PBEsol gives Cu3Si (space group #59) a cell volume per atom of 11.5 Å³ per atom.